r2SCAN molecular dynamics run on WSe2, W knock-on, 2H polytype, 6-fold Se-coordinated, 150-atom supercell at 0 K, r2SCAN+rVV10 lattice constants, recoil ~3° off a bond axis, pointing towards that neighbour, 3° from the nearest bond direction, 131° from the c axis, impact parameter 0.1 Å to the Se atom 2.5 Å ahead finished: peak displacement of the struck atom (6.91 eV recoil) = 0.78 Å, peak displacement of the struck atom (9.95 eV recoil) = 0.95 Å, peak displacement of the struck atom (11.9 eV recoil) = 1.06 Å, peak displacement of the struck atom (14.3 eV recoil) = 1.26 Å, peak displacement of the struck atom (15.7 eV recoil) = 1.42 Å, peak displacement of the struck atom (17.2 eV recoil) = 1.64 Å